trigonal Ba₃Ga₂WO₉ (P-3m1) was studied in r²SCAN, where its calculated lowest direct band-gap energy E_dir equals 3.029 eV.